{"formula": "slab model of the monoclinic Hf0.5Zr0.5O2 (-101) surface (P21/c, free-standing, 8 cation layers)", "case": "Hf and Zr in alternate planes, with 3 × (O replaced by NH) on each face per 35 Å² cell", "xc": "one-shot HSE06 on r2SCAN+rVV10 orbitals and geometries", "remark": "not checked against measurements; sensitive to the arrangement of H; the k-mesh can miss a band edge", "electron affinity (from the bulk band edge, mean of both faces) [eV]": 0.75}
{"formula": "a free-standing (001) film of 8 cation layers cut from monoclinic (P21/c) ZrO2", "case": "in-plane lattice relaxed, with areas as cut, bare", "xc": "one-shot HSE06 on r2SCAN+rVV10 orbitals and geometries", "remark": "not checked against measurements; the k-mesh can miss a band edge", "electron affinity (from the bulk band edge, mean of both faces) [eV]": 3.24}
{"formula": "a free-standing (001) film of 6 cation layers cut from polar orthorhombic (Pca21) HfO2", "case": "polar axis c, with 1 × (O replaced by N on the positive face and O replaced by F on the negative face) per 26 Å² cell", "xc": "HSE06 on r2SCAN+rVV10 geometries", "remark": "not checked against measurements; the k-mesh can miss a band edge", "electron affinity (from the bulk band edge, polarization's positive face) [eV]": 2.01, "electron affinity (from the bulk band edge, polarization's negative face) [eV]": 2.30}